Computed values

rock-salt MgO with 8 Ca for Mg in 16 formula units, one quasi-random cell, stress-free | r²SCAN+rVV10 (remark: not checked against measurements) | energy relative to 0.5 rock-salt MgO + 0.5 rock-salt CaO 239.5 meV per formula unit